DFT results

| compound | symmetry | case | theory | remark | result | experimental value |
|---|---|---|---|---|---|---|
| AgAl3 | P-6m2 | - | DFT-PBEsol | without LO-TO splitting | highest zone-center phonon frequency 317 cm-1 | - |
| Hg2SeTe | P3m1 | - | DFT-PBEsol | - | lowest optical phonon at the zone centre (negative if imaginary) 18.55 cm⁻¹ | - |
| cubic zinc(II) selenide | - | - | Stillinger-Weber (force field) | - | shear modulus (Hill average) 26.92 GPa; Young's modulus (Hill average) 70.61 GPa; elastic constant C11 92.64 GPa; elastic constant C12 47.45 GPa; elastic constant C44 30.25 GPa; Poisson's ratio (Hill average) 0.312 | shear modulus 28.5 GPa (polycrystal), Young's modulus 70 GPa (CVD material), C11 81 GPa (cubic, 293 K), C12 48.8 GPa (298 K), C44 44.1 GPa (298 K), Poisson's ratio 0.28 (polycrystal, CVD) |
| CrZn3As2Cl2 | Cmm2, orthorhombic | under +6.75% shear between [010] and [001] | HSEsol | - | net magnetic moment 0.50 μB/atom | - |